First-principles data

Compound & Symmetry & System & Method & Remark & Result \\
\hline
Rb2TlInO4 & P2/m & neutral In vacancy, 32-atom cell & WC & - & total magnetic moment per cell 3 μ_B; maximum local spin moment 0.282 μ_B \\
CdHgS2 & R3m & Cu substituting for Hg, 1 in 7 & optB88-vdW & doubtful & total magnetic moment per cell 0.407 μ_B; maximum local spin moment 0.110 μ_B \\
rhombohedral Ba2BiTaO6 & - & Sn_Ta, 1 in 4 & PBEsol & doubtful & total magnetic moment per cell 0.310 μ_B; maximum local spin moment 0.019 μ_B \\
TeO3 & R-3c & P substituting for O, 1 in 24 & r2SCAN & - & total magnetic moment per cell 1 μ_B; maximum local spin moment 0.084 μ_B \\
β-selenious anhydride & - & Fe_Se (site 1 of 2), 25% Fe & r2SCAN+SOC & - & total magnetic moment per cell 3.998 μ_B; maximum local spin moment 3.194 μ_B; maximum absolute m_orb over all atomic sites 0.006 μ_B \\
tetragonal zinc gallium sulfide (ZnGa2S4) & P-42m & Au_Zn, 1 in 4 & TM & - & total magnetic moment per cell 0.999 μ_B; maximum local spin moment 0.216 μ_B \\
tetragonal zirconium(IV) silicate (ZrSiO4) & I41/amd & Fe_Zr, 1 in 6 & PBEsol & doubtful: the moment doesn't fit the electron count, so bands are partly filled on this k-mesh & total magnetic moment per cell 4.263 μ_B; maximum local spin moment 3.733 μ_B \\
monoclinic MgCd2HgS4 & Pm & Vac_Hg⁰, 32-atom cell & SOGGA & doubtful: the moment doesn't fit the electron count, so bands are partly filled on this k-mesh & total magnetic moment per cell 1.674 μ_B; maximum local spin moment 0.168 μ_B \\